DFT results

1. CaBaGe2O6 (Fm-3m): MACE-MPA-0 (machine-learned potential) formation enthalpy -2.23 eV per atom
2. TiPt2S3Se3 (Cm): r2SCAN+D3(BJ) formation enthalpy -0.76 eV per atom
3. Ni2HfSi2 (I4/mmm): HSE06 hybrid DFT (remark: doubtful: it includes the strain energy of another functional's geometry) formation enthalpy -0.81 eV per atom
4. Zn2GeSiBiSb3 (P1): DFT-LDA formation enthalpy 0.14 eV per atom